Simulation summary

When GeBiSbTe4 in C2/m, monoclinic (biaxially strained by +0.5% in the (010) plane) is calculated with r2SCAN (remark: doubtful: the average over energy may be far from the value at the Fermi level itself, and can even change the other way), the DOS within ~0.4 eV of E_F is 0.410 states/eV per atom.
We ran MACE-MPA-0 (machine-learned potential) on AgCrSSe in R3m, rhombohedral (remark: without LO-TO splitting) and found that its highest phonon wavenumber at q = 0 (without LO–TO splitting) is 326 cm^-1.
We ran PBE+D3(BJ) on VCl2 (vanadium(II) chloride) in C2/m, monoclinic (biaxially strained by +1.5% in the (001) plane) and found that its volume per atom is 20.5 Å³/atom.
When NbAlN2 in P-3m1, trigonal (biaxially strained by -1.2% in the (0001) plane) is calculated with r2SCAN, the lowest zone-center optical phonon frequency (negative if imaginary) is 226.5 cm^-1.
We ran PBE on VSi in F-43m, cubic and found that its enthalpy of formation is 1.00 eV per atom.
When TiCl4 (titanium tetrachloride) in P2/c, monoclinic is calculated with PBE+D3(BJ), the static dielectric constant κ is 7.1.
We ran PBE+D2 on Ca2ZrTiO6 in P4/mmm (remark: doubtful) and found that its hole effective mass (harmonic mean over directions) is 1.328 mₑ.
When NaVTiO4 in Pnma, orthorhombic is calculated with PBE+U, the largest on-site spin moment is 1.870 μ_B.
We ran PBE on Cu3AsS4 in Pmn2_1, orthorhombic (biaxially strained by -0.5% in the (001) plane) and found that its strain energy is 0.510 meV atom⁻¹ and its ⟨σ_∥⟩ (tension positive) is -0.748 GPa.
When Ti2Ta3Nb3C4 in P3m1, trigonal is calculated with PET-OMat-S (machine-learned potential), the volume per atom is 13.9 Å³/atom.
When In6AsSb5 in Cm, monoclinic is calculated with PBE (remark: doubtful: it includes the strain energy of another functional's geometry), the enthalpy of formation is -0.14 eV per atom.
When Mg3Zn5S7Se in P3m1, trigonal is calculated with optB88-vdW (remark: doubtful: it includes the strain energy of another functional's geometry), the enthalpy of formation is -1.16 eV per atom.
When W2Mo2S7Se in Pm (-3% uniaxial strain along [010]) is calculated with HSE06@PBE, the calculated energy band gap is 1.31 eV.
When AlSb (aluminum antimonide) in F-43m, cubic ((001) in-plane biaxial strain of -4.5%, no out-of-plane cell relaxation) is calculated with r2SCAN+rVV10, the electron effective mass is 0.30 mₑ. As measured, unstrained AlSb (F-43m) has an electron mass of 0.39 m_e (300 K).
We ran MACE-MPA-0 (machine-learned potential) on GaAl7 in Cmmm, orthorhombic (uniaxial strain ε = -3% along [010]) and found that its volume per atom is 16.5 Å³/atom.
When Ga7AlN8 in P3m1, trigonal is calculated with HSE06@PBE, the calculated minimum direct band gap is 3.382 eV.
We ran PBE+D3(BJ) on HfReS2Se2 in P-6m2, hexagonal and found that its volume per atom is 20.6 Å³/atom.
We ran HSE06 on an ultrathin sheet of Hf4S3Te3Se2 (strained +1% along both in-plane axes) and found that its electron affinity χ is 4.80 eV.
We ran PBE+D3(BJ) on LiAlNBr in R3m and found that its density is 3.029 g/cc, its average distance from each atom to its closest neighbor is 2.026 Å, its lattice constant a is 3.554 Å, its unit cell dimension c is 19.23 Å and its ⟨d⟩ from the Li site to its 3 NNs is 2.071 Å.
When Ga6Al2TeSe7 in P3m1 (+1% biaxial strain in the (10-10) plane, other dimensions held) is calculated with HSE06@PBE, the calculated minimum direct band gap is 1.241 eV.
When In2PAs in P-4m2, tetragonal is calculated with r2SCAN, the hole effective mass (harmonic mean over directions) is 0.095 mₑ.
We ran MACE-MPA-0 (machine-learned potential) on orthorhombic barium titanate (biaxially strained by +3.6% in the (001) plane) and found that its strain energy is 29.24 meV atom⁻¹ and its ⟨σ_∥⟩ (tension positive) is 8.872 GPa.
When D023 ZrAl3 in I4/mmm (+2% biaxial strain in the (001) plane) is calculated with PBEsol, the lattice constant a is 4.064 Å, the unit cell dimension c is 17.03 Å, the density is 4.066 g/cc, the average distance from each atom to its closest neighbor is 2.868 Å, the shortest bond length from Al to its first coordination sphere is 2.860 Å and the largest Al–ligand distance in the first coordination shell is 3.027 Å. Measurements on unstrained ZrAl3 (D0_23, I4/mmm) find a = 4.01, c = 17.3 Å. Measurements on unstrained ZrAl3 (I4/mmm) find a density of 4.098 g/cm³ (X-ray density).
We ran PBEsol on BaMo6S8 in R-3, rhombohedral (biaxially strained by +0.8% in the (0001) plane) and found that its strain energy is 0.932 meV atom⁻¹ and its ⟨σ_∥⟩ (tension positive) is 0.994 GPa.